Computed values

Within optB88-vdW on rev-vdW-DF2 geometries, an ordered monolayer of the phosphonic acid C12H11O3P (R-PO(OH)2 → RPO3H* + ½ H2, R = biphenyl-4-yl) on clean copper (111) surface (remark: this kind of calculation missed its lab check) is found to have a packing density with the lowest energy per molecule (out of 3.64, 4.55 and 5.21) of 3.64 molecules/nm².